Crystal & Case & Theory & Cobalt–carboxyl oxygen bond length [angstrom] & Length of the bond between Co and the amine N of the ligand [angstrom] & Cobalt–hydroxide bond length [angstrom] & Shortest Co–Ow bond distance [angstrom] & Maximum Co–O(water) bond length [angstrom] \\
\hline
[Co(C2H4NO2)(OH)(H2O)3] species in an aqueous medium & octahedral, quartet, ligand bound by 1 amine N and 1 carboxyl O; ligand, in any protonation state: glycinate & B3LYP-D4/C-PCM with no outer waters & 2.108 & 2.157 & 1.957 & 2.226 & 2.248 \\